Computed values

## OH-covered bixbyite Y₂O₃(111), bridging OH site density 3.1 per nm², reaction O-H* + WF6 → O-WF5* + HF (first ligand exchange), 1.94 nm² cell
rev-vdW-DF2//r2SCAN+rVV10 results
remark: not checked against measurements; a more strongly bound state lies off this path
pre-reaction adsorption energy, negative when bound: -2.76 eV

## alpha-quartz germanium dioxide, Hf_Ge-Hᵢ complex, charge 0, spin 1/2, about C1 symmetry, nucleus: O with 2 Ge at 1.73 to 1.76 Å, 1.76 Å from the atom with the most spin
hybrid DFT (HSE06) results
remark: this charge is never the stable one
p-projected spin magnetization within the atom's PAW sphere: 0.042 electrons